Simulation summary

## Ba4Nb14O23 in Cmmm
DFT-r2SCAN results
E_f: -2.75 eV/atom